DFT results

MgSm2IrO6 (space group P21/c)
functional: DFT (PBEsol)
remark: doubtful
largest on-site spin moment: 5.017 Bohr magnetons

TiMnO₄ (space group I4̄m2)
functional: vdW-DF-C09
largest on-site spin moment: 2.612 Bohr magnetons

FePd₂Ni₅ (space group Pbam), neutral iron vacancy (VFe), supercell of 32 atoms
functional: HISS
largest on-site spin moment: 3.549 Bohr magnetons

NiTcBr₆ (space group P3̄1m)
functional: rev-vdW-DF2
remark: doubtful: the run may have ended in a false, metastable or unconverged electronic or spin state
largest on-site spin moment: 1.253 Bohr magnetons

K3Ni2F7 (space group I4/mmm)
functional: AM05
remark: not the ground state
largest on-site spin moment: 1.686 Bohr magnetons

SnNi₂S₃ (space group P3̄m1)
functional: r2SCAN meta-GGA
remark: doubtful
largest on-site spin moment: 1.262 Bohr magnetons

EuSnF7 (space group P21)
functional: SOGGA
largest on-site spin moment: 5.915 Bohr magnetons

K₂H₂FeOF₅ (space group C2/c)
functional: r2SCAN+rVV10
largest on-site spin moment: 4.144 Bohr magnetons

RbAmO2F2 (space group R-3m), (11-20) surface, 8.5 Å film
functional: LDA+U
largest on-site spin moment: 3.474 Bohr magnetons

delafossite AgInO2 (space group R-3m), Ru substituting for Ag, 1 in 7
functional: HSE06 hybrid DFT
remark: doubtful: differences from other cells or methods may come from unequal k-meshes, smearings or other settings
largest on-site spin moment: 1.745 Bohr magnetons

MgMnBi2S4Br2 (space group C2/m)
functional: HSE06 hybrid DFT
remark: not the ground state
largest on-site spin moment: 4.566 Bohr magnetons

Na₄H₁₂N₈C₈O₁₁F (space group Cm)
functional: HLE17
largest on-site spin moment: 0.565 Bohr magnetons

SnGeO₃ (space group P2₁/c), germanium-site antimony (SbGe), site fraction 1/8
functional: HLE16
largest on-site spin moment: 0.181 Bohr magnetons

CuC₄N₂H₄Cl₂, 2D form
functional: DFT-LDA
largest on-site spin moment: 0.494 Bohr magnetons

double perovskite La₂MnNiO₆ (space group P2₁/c)
functional: HSE06 hybrid DFT
largest on-site spin moment: 2.822 Bohr magnetons
experiment: La2MnNiO6 (double perovskite): ordered moment = 3 μB (ceramic, for Mn, neutron diffraction)

Mo4ReS9Te (space group Cm), sheet, 1 layer
functional: HSE06+D3(BJ)
largest on-site spin moment: 0.562 Bohr magnetons

BaCoTe₂O₈ (space group C2/m), (100) slab, 8.4-Å-thick slab
functional: r2SCAN+rVV10
largest on-site spin moment: 1.921 Bohr magnetons

Mg₂Co₃CuO₈ (space group R3m)
functional: MS0
largest on-site spin moment: 0.765 Bohr magnetons

H₂MnOCl₂ (space group Pnma), (100) slab, 4.4-Å-thick slab
functional: r2SCAN meta-GGA
largest on-site spin moment: 4.350 Bohr magnetons

K₂BaMnV₂O₈ (space group P3̄m1)
functional: r2SCAN+rVV10
largest on-site spin moment: 4.368 Bohr magnetons

Rb2MgMnF6 (space group P4/mmm)
functional: PBEsol+U
remark: not the ground state
largest on-site spin moment: 4.201 Bohr magnetons

Li2CrF6 (space group P42/mnm)
functional: LDA+U
largest on-site spin moment: 1.953 Bohr magnetons

Ru₂CoAl₂ (space group I4/mmm), (101) slab, 9.0-Å-thick slab
functional: r2SCAN meta-GGA
largest on-site spin moment: 2.299 Bohr magnetons

CaIrO3 (space group Cmcm), (110) surface, 12.1 Å film
functional: DFT (PBEsol)
remark: doubtful
largest on-site spin moment: 0.000 Bohr magnetons